{"formula": "diamond cubic Si", "sg": "Fd-3m", "case": "Be on Si's site, net spin 0 μB at charge 0 and 1 μB at charge -1", "xc": "HSE06", "remark": "the spin is unsure; depends on the cell's size; such values missed their lab check", "E_rel (q = 0, from the q = -1 geometry) [eV]": 0.02, "Huang–Rhys factor S for relaxation in charge state 0 from the geometry of charge state -1": 1.4, "energy of the effective phonon mode at charge 0, 1D configuration coordinate for the 0/-1 transition [meV]": 14, "E_rel (q = -1, from the q = 0 geometry) [eV]": 0.02, "Huang–Rhys factor S for relaxation in charge state -1 from the geometry of charge state 0": 1.1, "energy of the effective phonon mode at charge -1, 1D configuration coordinate for the 0/-1 transition [meV]": 21}
{"formula": "regular Zn-O bond near the a-Al2O3/a-InGaZn4O7 interface", "case": "0.2 Å into the amorphous Al2O3 from interface 1, total charge 0, reaction: among the atoms of Zn-O + HF, a step that breaks Zn-O, O-H, O-Al, Al-O, Al-O, Al-O, Al-O and F-H and forms Ga-O, O-Al, O-Al, O-Al, Al-O, Al-F, Al-O, Al-O, Al-O, Al-F, Al-O and O-H", "xc": "RPBE", "remark": "one path at one site in one model; an end point may not be fully relaxed; the path dips below its start; not checked against measurements", "ΔEIS vs. neutral site + HF(g) [eV]": 1.17}
{"formula": "zinc-blende AlAs", "sg": "F-43m", "case": "interstitial H, in its lowest form at each charge", "xc": "HSE06", "remark": "not checked against measurements", "change in defect formation energy at -1.5% volumetric strain under hydrostatic deformation, charge state -1, Fermi level at the VBM [meV]": 0, "change in defect formation energy at +1.5% volumetric strain under hydrostatic deformation, charge state -1, Fermi level at the VBM [meV]": -2, "E_f(ε) − E_f(0) for charge state q = -1 with EF at the VBM, biaxial strain ε = -2% in the (001) plane, most favorable orientation [meV]": -97, "E_f(ε) − E_f(0) for charge state q = -1 with EF at the VBM, biaxial strain ε = +2% in the (001) plane, most favorable orientation [meV]": -138, "ΔE_form (-1% strain, uniaxial stress ∥ [110], q = -1, EF at VBM, most stable orientation) [meV]": -88, "ΔE_form (+1% strain, uniaxial stress ∥ [110], q = -1, EF at VBM, most stable orientation) [meV]": -45}
{"formula": "InGaZnO4 (amorphous, quench rate = 270 K/ps)", "case": "O atom (bonded to 2 In and 1 Zn; 3.92 Å from the defect) at interstitial H (charge -1; as a hydroxyl; nearest metals Ga at 2.3 Å, Ga at 2.3 Å, Zn at 2.4 Å, Zn at 2.5 Å and In at 3.2 Å)", "xc": "LAK on r2SCAN geometries", "remark": "such values missed their lab check; a learned potential made the glass; metals trap two of the electrons, and in HSE06 such forms are almost never as stable as charge +1; includes a lasting rearrangement of the glass", "C_Q(¹⁷O) [MHz]": -3.32}